Computed values

compound, symmetry, functional, result
NaFeP2O6F2, P21/c, r2SCAN+U, per-atom electron population of the occupied F(2p) states 5.5; centre of gravity of the occupied F 2p states with respect to the top of the valence band -5.06 eV
RbCaBrCl2, P4mm, r2SCAN+rVV10, per-atom electron population of the occupied Rb(4p) states 6.0; centre of gravity of the occupied Rb 4p states with respect to the top of the valence band -9.02 eV; per-atom electron population of the occupied Br(4p) states 5.8; centre of gravity of the occupied Br 4p states with respect to the top of the valence band -0.81 eV; per-atom electron population of the occupied Cl(3p) states 5.8; centre of gravity of the occupied Cl 3p states with respect to the top of the valence band -1.26 eV
NaCl-type hafnium(IV) carbide, -, DFT-r2SCAN, per-atom electron population of the occupied Hf(5d) states 2.8; per-atom electron population of the occupied C(2p) states 3.4; occupied C 2p band center relative to the Fermi level -2.85 eV
C9H9Br2CuN2, C2/m, r2SCAN+rVV10, per-atom electron population of the occupied N(2p) states 2.9; centre of gravity of the occupied N 2p states with respect to the top of the valence band -6.21 eV; per-atom electron population of the occupied H(1s) states 0.6; centre of gravity of the occupied H 1s states with respect to the top of the valence band -7.13 eV; per-atom electron population of the occupied Cu(3d) states 9.8; centre of gravity of the occupied Cu 3d states with respect to the top of the valence band -0.86 eV
Na5BaTaP4 (sodium barium tantalum phosphide), Cc, r2SCAN+rVV10, per-atom electron population of the occupied Ba(5p) states 6.0; centre of gravity of the occupied Ba 5p states with respect to the top of the valence band -12.78 eV; per-atom electron population of the occupied Ta(5d) states 3.9; per-atom electron population of the occupied P(3p) states 4.4; centre of gravity of the occupied P 3p states with respect to the top of the valence band -1.39 eV
Ba4Pd5As5 (barium palladium arsenide), Cmcm, DFT-r2SCAN, per-atom electron population of the occupied As(4p) states 4.1; occupied As 4p band center relative to the Fermi level -2.78 eV
La3PdIn5, P-62m, DFT-r2SCAN, per-atom electron population of the occupied La(5d) states 2.1; occupied La 5d band center relative to the Fermi level -1.90 eV; per-atom electron population of the occupied La(4f) states 0.1; occupied La 4f band center relative to the Fermi level -1.52 eV; per-atom electron population of the occupied Pd(4d) states 9.2; occupied Pd 4d band center relative to the Fermi level -3.22 eV
Sr2Rh3Ga5, Ibam, DFT-r2SCAN, per-atom electron population of the occupied Rh(4d) states 8.5; occupied Rh 4d band center relative to the Fermi level -2.23 eV; per-atom electron population of the occupied Ga(4s) states 1.2; occupied Ga 4s band center relative to the Fermi level -6.30 eV; per-atom electron population of the occupied Ga(4p) states 2.2; occupied Ga 4p band center relative to the Fermi level -2.71 eV
LiP, P21/c, DFT-r2SCAN, per-atom electron population of the occupied P(3p) states 3.9; centre of gravity of the occupied P 3p states with respect to the top of the valence band -3.46 eV
Au3GaSn intermetallic, C2/m, DFT-r2SCAN, per-atom electron population of the occupied Au(5d) states 9.6; occupied Au 5d band center relative to the Fermi level -4.94 eV; per-atom electron population of the occupied Ga(4s) states 1.4; occupied Ga 4s band center relative to the Fermi level -6.67 eV; per-atom electron population of the occupied Ga(4p) states 2.3; occupied Ga 4p band center relative to the Fermi level -4.07 eV
CmOBr, P4/nmm, r2SCAN+rVV10, per-atom electron population of the occupied Br(4p) states 5.4; centre of gravity of the occupied Br 4p states with respect to the top of the valence band -2.17 eV
LaYSn intermetallic, I4/mmm, DFT-r2SCAN, per-atom electron population of the occupied La(5d) states 2.1; occupied La 5d band center relative to the Fermi level -1.40 eV; per-atom electron population of the occupied La(4f) states 0.1; occupied La 4f band center relative to the Fermi level -1.15 eV; per-atom electron population of the occupied Y(4d) states 2.0; occupied Y 4d band center relative to the Fermi level -1.48 eV
Pd6SnBi intermetallic, P4/mmm, DFT-r2SCAN, per-atom electron population of the occupied Pd(4d) states 9.3; occupied Pd 4d band center relative to the Fermi level -3.07 eV; per-atom electron population of the occupied Sn(5s) states 1.4; occupied Sn 5s band center relative to the Fermi level -8.01 eV; per-atom electron population of the occupied Sn(5p) states 2.4; occupied Sn 5p band center relative to the Fermi level -4.65 eV
Cs3Sr2CaCl9 (cesium strontium calcium chloride), P-3m1, r2SCAN+rVV10, per-atom electron population of the occupied Cs(5p) states 6.0; centre of gravity of the occupied Cs 5p states with respect to the top of the valence band -6.04 eV; per-atom electron population of the occupied Cl(3p) states 5.8; centre of gravity of the occupied Cl 3p states with respect to the top of the valence band -0.83 eV
Ba3SbO6, P2_1/c, DFT-r2SCAN, per-atom electron population of the occupied O(2p) states 5.2; occupied O 2p band center relative to the Fermi level -1.48 eV
Pb5Bi2Te8 (lead bismuth telluride), P-3m1, r2SCAN+rVV10, per-atom electron population of the occupied Te(5s) states 1.8; centre of gravity of the occupied Te 5s states with respect to the top of the valence band -10.78 eV; per-atom electron population of the occupied Te(5p) states 4.4; centre of gravity of the occupied Te 5p states with respect to the top of the valence band -2.19 eV
CdCm6Si2S14, P3, DFT-r2SCAN, "per-atom electron population of the occupied Cd(4d) states 10; centre of gravity of the occupied Cd 4d states with respect to the top of the valence band -7.82 eV; occupation number n_6d per Cm atom 1.8; occupation number n_5f per Cm atom 7.1; ε_5f − E_VBM (Cm, occupied states) -2.47 eV; per-atom electron population of the occupied Si(3p) states 2.1"
MnGe, P6/mmm, DFT-r2SCAN, per-atom electron population of the occupied Mn(3d) states 5.9; occupied Mn 3d band center relative to the Fermi level -2.26 eV; per-atom electron population of the occupied Ge(4s) states 1.5; occupied Ge 4s band center relative to the Fermi level -9.05 eV; per-atom electron population of the occupied Ge(4p) states 2.9; occupied Ge 4p band center relative to the Fermi level -3.52 eV
MgCr4S8, F-43m, DFT-r2SCAN, per-atom electron population of the occupied Cr(3d) states 4.7; occupied Cr 3d band center relative to the Fermi level -2.31 eV; per-atom electron population of the occupied S(3p) states 4.7; occupied S 3p band center relative to the Fermi level -2.91 eV
Ti4P3 (titanium phosphide), I-43d, DFT-r2SCAN, per-atom electron population of the occupied Ti(3d) states 3.1; occupied Ti 3d band center relative to the Fermi level -2.52 eV; per-atom electron population of the occupied P(3p) states 3.8; occupied P 3p band center relative to the Fermi level -4.48 eV
C13H16I2N4O, P-1, r2SCAN+rVV10, per-atom electron population of the occupied N(2p) states 3.0; centre of gravity of the occupied N 2p states with respect to the top of the valence band -6.52 eV; per-atom electron population of the occupied I(5p) states 5.7; centre of gravity of the occupied I 5p states with respect to the top of the valence band -0.45 eV
La4Pt2Cu5 intermetallic, P2/m, DFT-r2SCAN, per-atom electron population of the occupied La(5d) states 2.3; occupied La 5d band center relative to the Fermi level -2.51 eV; per-atom electron population of the occupied La(4f) states 0.2; occupied La 4f band center relative to the Fermi level -2.26 eV; per-atom electron population of the occupied Pt(5d) states 9.0; occupied Pt 5d band center relative to the Fermi level -3.63 eV
copper iron tin sulphide, P-42m, DFT-r2SCAN, per-atom electron population of the occupied Cu(3d) states 9.7; occupied Cu 3d band center relative to the Fermi level -2.24 eV; per-atom electron population of the occupied Fe(3d) states 6.4; occupied Fe 3d band center relative to the Fermi level -3.27 eV; per-atom electron population of the occupied Sn(5s) states 1.3; occupied Sn 5s band center relative to the Fermi level -8.96 eV
Rb(H2SO4)(HSO4), P2_1/c, DFT-r2SCAN, per-atom electron population of the occupied Rb(4p) states 6.0; centre of gravity of the occupied Rb 4p states with respect to the top of the valence band -7.78 eV; per-atom electron population of the occupied H(1s) states 0.4; centre of gravity of the occupied H 1s states with respect to the top of the valence band -8.14 eV; per-atom electron population of the occupied S(3p) states 1.3; centre of gravity of the occupied S 3p states with respect to the top of the valence band -6.17 eV